DFT results

According to r2SCAN meta-GGA, CoNi3Ge2 in P4mm (+0.8% biaxial strain in the (001) plane) has a cell volume per atom of 12.0 A^3/atom.